Calculated properties

1. TaMo3 intermetallic (P4/mmm): PBE mean Fermi speed 6.567 10⁵ m/s
2. CuSn3 intermetallic (P4/mmm): PBEsol (remark: doubtful) mean Fermi speed 10.87 10⁵ m/s
3. Cu3Au-type Cu3Pd: r²SCAN (remark: doubtful) mean Fermi speed 7.308 10⁵ m/s
4. TiNbMo2 intermetallic (Fm-3m): PBE mean Fermi speed 5.108 10⁵ m/s
5. PbSn2 intermetallic (Fm-3m), lattice parameters set to PtSn2 values: SCAN mean Fermi speed 13.49 10⁵ m/s
6. HfZrN2 (hafnium zirconium nitride) (P-6m2): r²SCAN (remark: doubtful) mean Fermi speed 4.688 10⁵ m/s
7. NbC (niobium(IV) carbide) (P6_3/mmc), lattice parameters set to NbN values: PBE (remark: doubtful) mean Fermi speed 4.299 10⁵ m/s
8. L12 GeNi3 (Pm-3m), under 4 GPa: PBE mean Fermi speed 1.666 10⁵ m/s
9. L11 PtCu (R-3m), +3% biaxial strain in the (0001) plane, other dimensions held: r²SCAN mean Fermi speed 7.103 10⁵ m/s, direction-averaged Drude plasma frequency 6.663 eV, Drude ħω_p (ab-plane component) 7.484 eV, intraband plasma frequency ωp (E ∥ c) 4.603 eV, bulk resistivity × MFP, directional mean 8.857 10⁻¹⁶ Ω m², in-plane ρ0 × λ (⊥ c) 7.017 10⁻¹⁶ Ω m²
10. L12 AuCu3 (Pm-3m), at 8 GPa: PBEsol (remark: doubtful) mean Fermi speed 8.314 10⁵ m/s
11. nickeline (nickel monoarsenide) (P6_3/mmc): PBEsol (remark: doubtful) mean Fermi speed 5.382 10⁵ m/s
12. L12 TiPd3 (Pm-3m): LDA+SOC mean Fermi speed 2.648 10⁵ m/s
13. NiCu (I41/amd): r²SCAN mean Fermi speed 2.130 10⁵ m/s
14. NiAs-type zirconium monotelluride: r²SCAN (remark: doubtful) mean Fermi speed 3.259 10⁵ m/s, direction-averaged Drude plasma frequency 2.733 eV, intraband plasma frequency ωp (E ∥ c) 2.795 eV
15. hcp Zn (P63/mmc): PBE+D3 (remark: doubtful) mean Fermi speed 14.57 10⁵ m/s
16. WNb (Pm-3m): LDA (remark: doubtful) mean Fermi speed 8.837 10⁵ m/s
17. hcp Hf (P63/mmc), +3% shear strain between [0001] and [11-20]: PBEsol (remark: doubtful) mean Fermi speed 3.571 10⁵ m/s
18. alpha-nickel monosulfide, [1-100] axis strained uniaxially by -0.8%: LDA (remark: doubtful) mean Fermi speed 3.517 10⁵ m/s
19. hcp Cd (P63/mmc): r²SCAN mean Fermi speed 13.88 10⁵ m/s, direction-averaged Drude plasma frequency 7.833 eV, Drude ħω_p (ab-plane component) 7.577 eV, intraband plasma frequency ωp (E ∥ c) 8.321 eV, bulk resistivity × MFP, directional mean 12.81 10⁻¹⁶ Ω m², in-plane ρ0 × λ (⊥ c) 13.23 10⁻¹⁶ Ω m²
20. LiPt (P-6m2): PBEsol mean Fermi speed 8.698 10⁵ m/s, direction-averaged Drude plasma frequency 6.860 eV, Drude ħω_p (ab-plane component) 8.048 eV, intraband plasma frequency ωp (E ∥ c) 3.411 eV, bulk resistivity × MFP, directional mean 9.698 10⁻¹⁶ Ω m², in-plane ρ0 × λ (⊥ c) 7.249 10⁻¹⁶ Ω m²
21. Ni3Si (Pm-3m), at 1.5 GPa: PBE mean Fermi speed 1.667 10⁵ m/s
22. CrB-type calcium monosilicide: PBE (remark: doubtful) mean Fermi speed 3.485 10⁵ m/s
23. AuCu3-type LaPd3: PBE mean Fermi speed 7.336 10⁵ m/s
24. TaMoW2 intermetallic (P4/mmm): PBEsol (remark: doubtful) mean Fermi speed 7.887 10⁵ m/s